InGaZnO4 quenched into the amorphous state at 3 K ps⁻¹, Zn atom (bonded to 4 O at 1.93 to 1.96 Å), sample 1, generated by quenching, no defect introduced | HSE06 on r²SCAN geometries (remark: such values missed their lab check; a learned potential made the glass; the sign means little, as η is near 1) | quadrupole coupling C_Q of ⁶⁷Zn: -14.7 MHz
non-crystalline In–Ga–Zn oxide with [In]:[Ga]:[Zn] = 1:1:4, Zn atom (bonded to 3 O and 1 H; to 4 O without the defect; 1.72 Å from the defect) at an O vacancy holding one H (charge -1; as H on metal; the missing O was bonded to 2 Ga and 1 Zn; nearest metals Ga at 1.8 Å, Zn at 1.9 Å, Ga at 2.7 Å, Ga at 3.1 Å and Ga at 3.4 Å) | HSE06 on r²SCAN geometries (remark: such values missed their lab check; a learned potential made the glass; it may ionize in a larger cell; metals trap two of the electrons, and in HSE06 such forms are almost never as stable as charge +1) | quadrupole coupling C_Q of ⁶⁷Zn: 20.5 MHz
non-crystalline In–Ga–Zn oxide with [In]:[Ga]:[Zn] = 3:1:2, Zn atom (bonded to 4 O; 2.42 Å from the defect) at an O vacancy (charge +2; the missing O was bonded to 1 In, 1 Ga and 2 Zn; nearest metals Ga at 1.9 Å, In at 2.4 Å, Zn at 2.4 Å, Zn at 2.9 Å and Zn at 3.0 Å) | r2SCAN (remark: such values missed their lab check; a learned potential made the glass; includes a lasting rearrangement of the glass; the sign means little, as η is near 1) | quadrupole coupling C_Q of ⁶⁷Zn: -26.8 MHz | field-gradient asymmetry η: 0.92
non-crystalline In–Ga–Zn oxide with [In]:[Ga]:[Zn] = 1:3:6, Zn atom (neighbours O at 1.87, 1.96 and 1.98 Å; H at 1.77 Å; nearest metal Zn at 2.91 Å; 1.72 Å from the defect) at an O vacancy holding one H (charge +1; as H on metal; the missing O was bonded to 1 Ga and 3 Zn; nearest metals Zn at 1.7 Å, Zn at 1.9 Å, Zn at 2.2 Å, Ga at 2.9 Å and Zn at 2.9 Å) | HSE06 on r²SCAN geometries (remark: such values missed their lab check; a learned potential made the glass) | quadrupole coupling C_Q of ⁶⁷Zn: -19.0 MHz | field-gradient asymmetry η: 0.26